Calculated properties

Crystal  System  Functional  Remark  Binding energy of occupied level 10 (counted from the highest, with levels of like energy grouped) [eV]  Binding energy of occupied level 11 (counted from the highest, with levels of like energy grouped) [eV]  Binding energy of occupied level 12 (counted from the highest, with levels of like energy grouped) [eV]  Binding energy of occupied level 13 (counted from the highest, with levels of like energy grouped) [eV]
gaseous SiMe3(NHMe)  name: trimethyl(methylamino)silane  G0W0@ωB97X-D3(BJ)//ωB97X-D3(BJ)  not checked against measurements  21.6  22.0  22.9  27.0